DFT results

formula & space group & functional & remark & formation energy [eV/atom] & measured \\
\hline
Hf₄C₃N & Pm3̄m & r2SCAN & - & -1.39 & - \\
ordered Sn₀.₅Ge₀.₅S₂ & I4̄ & PBEsol & - & -0.34 & - \\
GaAl₂BAs₄ & Cm & SCAN & doubtful: it includes the strain energy of another functional's geometry & -0.11 & - \\
ordered Cd₀.₂₅Zn₀.₇₅S & P4̄3m & PBEsol & - & -0.75 & - \\
ordered In₀.₇₅Ga₀.₂₅P₀.₅As₀.₅ & P3m1 & PBE & - & -0.26 & - \\
ordered InAl₀.₅Ga₀.₅O₃ & R3 & SevenNet-0 (machine-learned potential) & - & -1.97 & - \\
boron arsenide & P6₃/mmc & WC & - & 0.94 & - \\
zirconium disulfide & P4₂/nmc & PET-OMAD-S (machine-learned potential) & - & -1.41 & ZrS2 (P-3m1): formation enthalpy = -135.3 kcal/mol (298 K) \\